According to BLYP, the Nb-Pt compound NbPt (P2/m) has a N(E) within ~0.2 eV of EF of 0.606 states/eV per atom.
According to HSE06 hybrid DFT, A15 V3Ge (Pm-3n) has a N(E) within ~0.2 eV of EF of 0.886 states/eV per atom.
According to r2SCAN meta-GGA, Ti6In2N (P-3m1) has a N(E) within ~0.2 eV of EF of 1.079 states/eV per atom.
At the LAK level, Rb2AgF5 (P4/mmm) (-0.5% uniaxial strain along [100]) shows a N(E) within ~0.2 eV of EF of 0.627 states/eV per atom.
At the r2SCAN meta-GGA level, Ge2SnTe4 (C2/m) (-1.6% biaxial strain in the (001) plane) shows a N(E) within ~0.2 eV of EF of 0.370 states/eV per atom, a strain energy Es of 3.450 meV per atom and an average of the two in-plane principal stresses (tension taken as positive) of -1.101 GPa.
According to MS-B86bl, Ca2CdPt4Ge3 (calcium cadmium platinum germanide) (P-4m2) has a N(E) within ~0.2 eV of EF of 0.500 states/eV per atom.
At the TM level, HfTi2Te6 (P-31m) (+1.2% biaxial strain in the (0001) plane) (remark: doubtful: the average over energy may be far from the value at the Fermi level itself, and can even change the other way) shows a N(E) within ~0.2 eV of EF of 0.446 states/eV per atom.
At the r2SCAN meta-GGA level, HfZr3Sb2P2 (P3m1) (-1.5% biaxial strain in the (10-10) plane, other dimensions held) shows a N(E) within ~0.2 eV of EF of 0.231 states/eV per atom, a strain energy Es of 8.827 meV per atom and an average of the two in-plane principal stresses (tension taken as positive) of -4.654 GPa.
According to AM05, bct In (+3% uniaxial strain along [001]) has a N(E) within ~0.2 eV of EF of 0.434 states/eV per atom and a mean Fermi velocity ⟨vF⟩ of 15.39 10⁵ m/s.
According to optB86b-vdW, TaHf2Cr4Mo (Pmmm) has a N(E) within ~0.2 eV of EF of 1.147 states/eV per atom.
At the r²SCAN+rVV10 level, the Ti-Pb compound Ti3Pb (Cmcm) shows a N(E) within ~0.2 eV of EF of 0.966 states/eV per atom.
At the MS2 level, the Zr-Ag-Au compound Zr6AgAu (Pm-3) (on the lattice of Ti6AgAu) shows a N(E) within ~0.2 eV of EF of 1.004 states/eV per atom.